Formula	Space group	Theory	Modulus of rigidity (G) [GPa]	Elastic modulus [GPa]	Poisson's ratio σ	Theoretical density [g/cm3]	Bulk modulus under hydrostatic loading [GPa]	A<sub>U</sub>
Ca<sub>2</sub>YAg<sub>2</sub> intermetallic	P4/mbm, #127	r2SCAN meta-GGA	18.8	49.3	0.31	4.60	42.6	0.61